Calculated properties

1. Y4GaSnO in Cmcm, #63: r2SCAN bulk resistivity times mean free path along the axis where the product is largest 43.2 ×10⁻¹⁶ Ω m², transport spin polarisation 40 %
2. Ca2Zn17 in R-3m, #166: r2SCAN bulk resistivity times mean free path along the axis where the product is largest 15.3 ×10⁻¹⁶ Ω m²
3. BaNi2As4 in Immm, #71: r2SCAN bulk resistivity times mean free path along the axis where the product is largest 46.6 ×10⁻¹⁶ Ω m²
4. Ca2MgAg in P4/mmm, #123: r2SCAN bulk resistivity times mean free path along the axis where the product is largest 11.8 ×10⁻¹⁶ Ω m²
5. BaMgZn in P2_1/c, #14: r2SCAN bulk resistivity times mean free path along the axis where the product is largest 43.5 ×10⁻¹⁶ Ω m²
6. Pt6B in Fddd: r2SCAN bulk resistivity times mean free path along the axis where the product is largest 9.02 ×10⁻¹⁶ Ω m²
7. Zr2TiIr3 in Immm, #71: r2SCAN bulk resistivity times mean free path along the axis where the product is largest 44.7 ×10⁻¹⁶ Ω m²
8. HfFe6Sn6 in P6/mmm, #191: r2SCAN bulk resistivity times mean free path along the axis where the product is largest 91.0 ×10⁻¹⁶ Ω m²
9. Y3ScZn2 in Pmc2_1, #26: r2SCAN bulk resistivity times mean free path along the axis where the product is largest 102 ×10⁻¹⁶ Ω m²
10. TaRh4In3 in P4/mmm, #123: r2SCAN bulk resistivity times mean free path along the axis where the product is largest 14.8 ×10⁻¹⁶ Ω m²
11. Ag4In in Fdd2, #43: r2SCAN bulk resistivity times mean free path along the axis where the product is largest 13.7 ×10⁻¹⁶ Ω m²
12. AgBi2F11 in Ibam, #72: r2SCAN bulk resistivity times mean free path along the axis where the product is largest 264 ×10⁻¹⁶ Ω m²
13. La3InAl2 in P-3m1: r2SCAN bulk resistivity times mean free path along the axis where the product is largest 56.6 ×10⁻¹⁶ Ω m²
14. SrCu6Al6 in Immm, #71: r2SCAN bulk resistivity times mean free path along the axis where the product is largest 17.2 ×10⁻¹⁶ Ω m²
15. MnPd3 in I4/mmm, #139: r2SCAN bulk resistivity times mean free path along the axis where the product is largest 14.9 ×10⁻¹⁶ Ω m²
16. Sc2Ag4Zn5 in Fmmm, #69: r2SCAN bulk resistivity times mean free path along the axis where the product is largest 19.0 ×10⁻¹⁶ Ω m²
17. TiNiPdPt in I-4m2, #119: r2SCAN bulk resistivity times mean free path along the axis where the product is largest 15.4 ×10⁻¹⁶ Ω m², transport spin polarisation 7 %
18. BiSn4TeSe2 in P2/m, #10: r²SCAN+rVV10 bulk resistivity times mean free path along the axis where the product is largest 23.0 ×10⁻¹⁶ Ω m²
19. Cs3Ag2LaF9 in P-3m1, #164: r2SCAN bulk resistivity times mean free path along the axis where the product is largest 301 ×10⁻¹⁶ Ω m², transport spin polarisation -100 %
20. ZnGa5Al6 in C2/m, #12: r2SCAN bulk resistivity times mean free path along the axis where the product is largest 6.88 ×10⁻¹⁶ Ω m²
21. Nd2Ir7 in R-3m, #166: r2SCAN bulk resistivity times mean free path along the axis where the product is largest 21.0 ×10⁻¹⁶ Ω m²
22. UPtSn in P-62m, #189: r2SCAN bulk resistivity times mean free path along the axis where the product is largest 41.4 ×10⁻¹⁶ Ω m²
23. CuNb2Te4 in P3m1, #156: r²SCAN+rVV10 bulk resistivity times mean free path along the axis where the product is largest 213 ×10⁻¹⁶ Ω m²
24. Y2Cu2Au in P4/mbm, #127: r2SCAN bulk resistivity times mean free path along the axis where the product is largest 14.8 ×10⁻¹⁶ Ω m²
25. ZrMnGe in P4/nmm: r2SCAN bulk resistivity times mean free path along the axis where the product is largest 26.8 ×10⁻¹⁶ Ω m², transport spin polarisation 34 %
26. HfAuGa2 in P4/mmm, #123: r2SCAN bulk resistivity times mean free path along the axis where the product is largest 15.6 ×10⁻¹⁶ Ω m²
27. CaBi2TaO8 in Cmmm, #65: r2SCAN bulk resistivity times mean free path along the axis where the product is largest 191 ×10⁻¹⁶ Ω m²
28. Sr2Mg3Zn4Al in P-4m2, #115: r2SCAN bulk resistivity times mean free path along the axis where the product is largest 27.6 ×10⁻¹⁶ Ω m²
29. Hf2GaAl in Amm2, #38: r2SCAN bulk resistivity times mean free path along the axis where the product is largest 20.8 ×10⁻¹⁶ Ω m²
30. LaZnAl3 in I-4m2, #119: r2SCAN bulk resistivity times mean free path along the axis where the product is largest 28.6 ×10⁻¹⁶ Ω m²
31. V5MoRu2 in I4/mmm, #139: r2SCAN bulk resistivity times mean free path along the axis where the product is largest 9.26 ×10⁻¹⁶ Ω m²
32. MgIn in Cm, #8: r2SCAN bulk resistivity times mean free path along the axis where the product is largest 13.7 ×10⁻¹⁶ Ω m²